{"formula": "bare monoclinic-phase HfO2 (-111) substrate", "case": "surface O atom (bonded to 3 Hf; 1.0 Å below the surface's top heavy atom; one of 6 alike)", "xc": "r2SCAN+rVV10", "smallest bonded O–Hf distance [Å]": 2.05, "length of the longest oxygen–hafnium bond [Å]": 2.15}